First-principles data

W5MoN6 (space group P3m1, No. 156) by PET-OMat-S (machine-learned potential) -> energy of formation -0.2 eV per atom
Zr4AgGa (space group I422, No. 97) by DFT (LDA) (remark: doubtful: it includes the strain energy of another functional's geometry) -> energy of formation -0.2 eV per atom
Lu4N2TeSSe (space group Cm, No. 8) by PET-MAD-S 1.6 (machine-learned potential) -> energy of formation -2.0 eV per atom
Mg2HfTiN4 (space group P2/m) by RPA@r2SCAN -> energy of formation -1.5 eV per atom